DFT results

compound & space group & method & calculated electronic band gap [eV] \\
\hline
ZrNF & Pmmn & DFT-r2SCAN & 2.37 \\